DFT results

DFT (r2SCAN) predicts that Al-for-Co substitution at the Σ5 (310)[001] STGB of fluorite CoSi2 (on a Co site at a distance of 1.8 Å from the grain boundary plane, 1 solute atom per 0.89 nm² of boundary) (remark: not checked against measurements; the solute relaxes over 1 Å off that site) has a segregation energy from a substitutional site in bulk CoSi2 (negative if bound) of -1.03 eV.
PBEsol ΔSCF on r2SCAN+rVV10 geometries gives a surface O atom (bonded to H and 2 Zr, and to Hf of the adsorbate; 0.1 Å above the adsorbate-free surface's top heavy atom) beside the adsorbed product of the step O-H* + HfCl4 → O-HfCl3* + HCl on ZrO2(001) (monoclinic, hydroxylated, bridging OH at 7.5 nm⁻²) (surface concentration Γ = 0.93 nm⁻²) (remark: its lab check passed, but had no case like this; the product may have lower forms) a core-level O 1s binding energy (from the vacuum level of the adsorbate-free surface, calibrated to one measured line) of 537.22 eV and a core-level O 1s binding-energy shift (relative to the substrate's own line) of 2.09 eV.
transition-state theory on optB88-vdW//r2SCAN+rVV10 gives the reaction [C5H9O2]* + HfCl4 → Cl* + [C5H9O2]HfCl3 at a full inhibitor layer of pivalic acid (bound by tBuCOOH + OH* → C5H9O2* + H2O; 2.8 per nm²) on amorphous SiO2 with 4.1 OH per nm² (1.45 nm² cell, gas at 10 Pa) (remark: not checked against measurements; a higher saddle may lie on the way; one patch of a glass that a learned potential made; the slab has a lower form; with estimated vibrations) a log10 of the net rate per site in s⁻¹, ignoring competing reactions (150 °C) of -0.7, a log10 of the net rate per site in s⁻¹, ignoring competing reactions (250 °C) of -0.4 and a log10 of the net rate per site in s⁻¹, ignoring competing reactions (350 °C) of -0.4.
rev-vdW-DF2//r2SCAN+rVV10 predicts that rutile SnO2(110) fluorinated to 4.7 terminal and 4.7 bridging F/nm² and then modified by replacing 3.1 O/nm² at 2 F per O removed (in-plane supercell area: 1.29 nm2) (remark: a rebuilt layer, which a real surface needn't reach; sensitive to the slab's thickness) has a shift of the vacuum level from the unmodified surface (against the potential deep in the slab) of 0.76 eV.
hybrid DFT (HSE06) predicts that oxygen vacancy near the a-HfO2/a-InGaZn4O7 interface (6.7 Å deep in a-InGaZn4O7, measured from interface 1) (remark: one site in one model; one charge is only metastable; a lower structure may be missing; this method missed its lab check) has a transition level above valence band of amorphous InGaZn4O7 (+2/+1) of 4.13 eV.
LAK on r2SCAN geometries gives Si3Ge (P-4m2) with Sb on 2.08% of the Ge sites (2.5×10²⁰ cm⁻³) (ordered alloy, periodic array of neutral dopants, at the undoped r2SCAN lattice, no spin-orbit coupling) (remark: not checked against measurements) a number of free electrons per dopant of 1.
DFT (r2SCAN) predicts that a Ge atom occupying an Al lattice site in Al3Sc in Pm-3m, cubic (remark: not checked against measurements) has a formation energy relative to that of Ge's most stable site (extreme Al-rich limit, where a native defect costs no energy) of 0.00 eV, a formation energy relative to that of Ge's most stable site (extreme Sc-rich limit, where a native defect costs no energy) of 0.00 eV and a formation energy relative to that of Ge's most stable site (chemical potentials midway between their two extremes) of 0.00 eV.
transition-state theory on RPBE//r2SCAN+rVV10 gives the ligand transfer F* + SiHCl(CH3)2 → Cl* + SiHF(CH3)2, which hands Cl to a top Zr atom (originally bonded to 6 F) on β-ZrF4(100) (1.54 nm² cell) (remark: r2SCAN+rVV10 missed its lab check on barriers) a log10 of the rate of crossing the barrier in s⁻¹ (from the gas at 1 Torr, per free site, 150 °C) of -14.2, a log10 of the rate of crossing the barrier in s⁻¹ (from the gas at 1 Torr, per free site, 250 °C) of -11.5 and a log10 of the rate of crossing the barrier in s⁻¹ (from the gas at 1 Torr, per free site, 350 °C) of -9.7.
HSE06 on r2SCAN+rVV10 geometries predicts that rhombohedrally stacked bilayer WSi2N4 (AbBcBbA–BcCaCcB) (anion positions in capital letters, lowest atomic plane first) (remark: not checked against measurements) has a mean electrostatic potential at the upper layer's atoms minus the lower's of 126.1 mV.
r2SCAN with semicore states gives an In atom (bonded to 5 O at 2.05 to 2.19 Å) in a-InGaZnO (In:Ga:Zn = 4:1:1) (melt-quench model no. 2, without defects) (remark: such values missed their lab check, which had only other elements; a learned potential made the glass; the sign means little, as η is near 1) a quadrupole coupling C_Q of ¹¹⁵In of -98 MHz.
r2SCAN+rVV10 predicts that single Re atom on freestanding pristine monolayer WS2 in the 1H phase (at its final position after adsorption) has a Bader charge of Re of 0.59 e, a Hirshfeld moment of Re of 1.78 μB, a net spin moment of 3 μB, a shortest Re-S distance of 2.23 Å and a shortest Re-W distance of 2.85 Å.
ωB97M-V/C-PCM//B3LYP-D4 gives the aqueous cleavage of the Si-O bond of Si(OSiH3)2(CH3)-OSiH3 (a cluster model of a low-k organosilicate) by HCl (3 further explicit waters, etchant at 1 mol/L, its parts already together, an alternative to the lowest path found, associative path) (remark: this method missed its lab check) a Gibbs energy barrier at 25 °C (largest rise from the reactants or any minimum reached first) of 90.5 kJ/mol.